Calculated properties

Al₃Sc (scandium trialuminide) (Pm3̄m, no. 221), self-supporting film (orientation (100), thickness 1.02 nm), 5-atomic-layer slab with two Al-terminated surfaces / PBEsol on rescaled r2SCAN geometries / density of states at the Fermi level 0.338 states/(eV atom)
Rh (rhodium metal) (Fm3̄m, no. 225), self-supporting film (orientation (110), thickness 1.75 nm), 13-layer slab / PBEsol on rescaled r2SCAN geometries (remark: functionals differ widely on its moments) / density of states at the Fermi level 1.36 states/(eV atom)
NbSi₂ (niobium disilicide) (P6₂22, no. 180), random vacancies on the Nb sublattice, 5.8 defects per 100 lattice sites, i.e. 17% of the Nb sublattice / GGA-PBEsol / density of states at the Fermi level 0.32 states/(eV atom)
WSi₂ (tungsten disilicide) (I4/mmm, no. 139), freestanding NW (wire axis ∥ [001], D = 0.63 nm), 18 atoms per unit cell, composition W₆Si₁₂ / r²SCAN / density of states at the Fermi level 0.578 states/(eV atom)